Simulation summary

At the r2SCAN+D3(BJ) level, a neutral arsenic vacancy (site 1 of 2) in AsGa3NP (space group P3m1) (36-atom cell) (remark: doubtful: the moment doesn't fit the electron count, so bands are partly filled on this k-mesh) shows a net spin moment of the cell of 1.111 μB and a largest spin moment on one atom of 0.186 μB.